Simulation summary

Within HSE06 on r2SCAN geometries, an O atom (bonded to 2 In and 1 Ga; to 3 In and 1 Ga without the defect; 3.55 Å from the defect) at interstitial H (charge -1; as a hydroxyl; nearest metals Zn at 2.5 Å, Ga at 2.6 Å, In at 2.7 Å, Zn at 2.8 Å and Ga at 3.0 Å) in reduced-density amorphous InGaZnO4 (ρ = 5.53 g cm⁻³) (remark: such values missed their lab check; a learned potential made the glass; the structure isn't a minimum in HSE06; metals trap two of the electrons, and in HSE06 such forms are almost never as stable as charge +1; includes a lasting rearrangement of the glass) is found to have a quadrupole coupling C_Q of ¹⁷O of -3.20 MHz.